## corundum (Al₂O₃), Re at the Al position (Re_Al), overall spin moment 1 μB when the defect charge is -1, 0 μB when it is -2
HISS results
remark: such values missed their lab check
classical (Franck-Condon) emission energy for radiative electron capture at charge -1: 0.25 eV
vertical photoionization energy for electron emission from charge state -2: 2.74 eV
vertical photoluminescence energy for hole capture at charge -2: 6.71 eV
vertical valence-band-to-defect transition energy, initial charge -1: 9.19 eV

## rhombohedral perovskite LaAlO₃, Mg at the Al position (Mg_Al), overall spin moment 2 μB when the defect charge is +1, 1 μB when it is 0
HSE06 hybrid DFT results
remark: such energies were too low in their lab check
classical (Franck-Condon) emission energy for radiative electron capture at charge +1: 4.00 eV
vertical valence-band-to-defect transition energy, initial charge +1: 1.46 eV

## wurtzite GaN, Ca–Mn defect pair (Ca_Ga–Mn_Ga), overall spin moment 3 μB when the defect charge is 0, 4 μB when it is -1
r2SCAN meta-GGA results
remark: such energies were too low in their lab check
classical (Franck-Condon) emission energy for radiative electron capture at charge 0: 0.48 eV
vertical photoionization energy for electron emission from charge state -1: 1.65 eV
vertical photoluminescence energy for hole capture at charge -1: 0.72 eV
vertical valence-band-to-defect transition energy, initial charge 0: 1.89 eV

## tetragonal SrTiO3 in I4/mcm, Ni on Ti's site, net spin 1 μB at charge -1 and 2 μB at charge -2
HSE06 hybrid DFT results
remark: one charge is never the lowest (negative U); a lower electronic state was found; depends on the cell's size; may include a distortion of the host itself; such energies were too low in their lab check
classical (Franck-Condon) emission energy for radiative electron capture at charge -1: 1.20 eV
vertical valence-band-to-defect transition energy, initial charge -1: 2.15 eV

## baddeleyite-type HfO₂, Mg–Ti defect pair (Mg_Hf–Ti_Hf), overall spin moment 1 μB when the defect charge is -1, 0 μB when it is -2
HISS results
remark: one charge is never the lowest (negative U); such values missed their lab check
classical (Franck-Condon) emission energy for radiative electron capture at charge -1: 3.39 eV
vertical photoionization energy for electron emission from charge state -2: 6.43 eV

## zinc-blende CdTe in F-43m, interstitial Te, net spin 0 μB at charge +2 and 1 μB at charge +1
HISS results
remark: the same atoms are lower as another defect; such values missed their lab check
classical (Franck-Condon) emission energy for radiative electron capture at charge +2: 0.21 eV
vertical valence-band-to-defect transition energy, initial charge +2: 1.64 eV

## InGaZnO4 in P2/m, Ga on Zn's site next to a vacancy of Zn, with its cations ordered, net spin 1 μB at charge +2 and 0 μB at charge +1
r2SCAN meta-GGA results
remark: one charge is never the lowest (negative U); such energies were too low in their lab check
classical (Franck-Condon) emission energy for radiative electron capture at charge +2: 0.40 eV
vertical valence-band-to-defect transition energy, initial charge +2: 1.39 eV

## zinc-blende GaSb, vacant Ga site (Va_Ga), overall spin moment 2 μB when the defect charge is -1, 1 μB when it is -2
DD-r²SCAN results
remark: the spin is unsure; depends on the cell's size; such values missed their lab check
classical (Franck-Condon) emission energy for radiative electron capture at charge -1: 0.33 eV
vertical photoionization energy for electron emission from charge state -2: 0.44 eV
vertical photoluminescence energy for hole capture at charge -2: 0.27 eV
vertical valence-band-to-defect transition energy, initial charge -1: 0.38 eV